DFT results

Q: What does LDA give for MgPb2ZnTe4 in R3m (remark: doubtful: it includes the strain energy of another functional's geometry)?
A: The E_f is -0.28 eV per atom.

Q: What does MACE-MPA-0 (machine-learned potential) give for PtNiW2 in Pmmm?
A: The VRH shear modulus G is 88.62 GPa, the E_Hill is 242.4 GPa, the Poisson's ratio (Hill) is 0.368, the longitudinal wave velocity of the polycrystalline aggregate is 4.881 km/s, the speed of sound (shear waves, polycrystal) is 2.233 km/s and the θ_D from the mean sound velocity is 307.2 K.

Q: What does vdW-DF give for InSnAu2Co in P3m1?
A: The magnetization M is 0.18 Bohr magnetons per atom.

Q: What does PBEsol give for TiMnF6 in P-1 (-2% isotropic strain within the (010) plane) (remark: doubtful)?
A: The direction-averaged hole mass m_h (harmonic mean) is 1.665 m_e.